First-principles data

individual B atom on the (100) surface of Ta
functional: r2SCAN+rVV10
distance to the nearest Ta atom (at the easiest hop's saddle): 2.12 Å
height above the clean surface's outermost atom (at the easiest hop's saddle): 0.34 Å
Bader charge (at the easiest hop's saddle): -1.31 e
magnitude of its Hirshfeld spin moment (at the easiest hop's saddle): 0.00 μB